Calculations on HCOOH* decomposition to HCOO* + H* over Ru(10-15) in the presence of coadsorbed ethylcyclopentadienyl (EtCp) at 1.8 nm⁻² (surface cell area 1.69 nm²) with harmonic transition-state theory on rev-vdW-DF2 (remark: this method missed its lab check on clean surfaces' barriers; any barrier to entering the layer is left out) yield a log10 of the reactive sticking coefficient at 300 °C, neglecting site blocking by the layer of 0.0. Calculations on the surface reaction CH3OH(ads) → CH3(ads) + OH(ads) on PF3-covered Mo(110) (3.6 PF3 per nm²) (surface cell area 1.12 nm²) with harmonic transition-state theory on RPBE//rev-vdW-DF2 (remark: any barrier to entering the layer is left out) yield a log10 of the reactive sticking coefficient at 300 °C, neglecting site blocking by the layer of -9.4.